Simulation summary

HfO2 (P-3m1) by PBE+D3(BJ) → elastic stiffness constant C33 33.17 GPa, elastic stiffness constant C44 3.63 GPa, ν_VRH 0.251; vs expt.: HfO2 (phase not stated): Poisson's ratio 0.25 (bulk value)
hexagonal MoO8W3 (P-6m2) by rVV10 → elastic stiffness constant C33 67.53 GPa, elastic stiffness constant C44 11.86 GPa
tetragonal Li2NbO6Ta (P4/m) by PBE → elastic stiffness constant C33 468.6 GPa, elastic stiffness constant C44 67.03 GPa
trigonal S (P3_121) by PBE+D3(BJ) → elastic stiffness constant C33 123.7 GPa, elastic stiffness constant C44 11.78 GPa, ν_VRH 0.259; vs expt.: S (amorphous, glassy): Poisson's ratio 0.379 (273 K)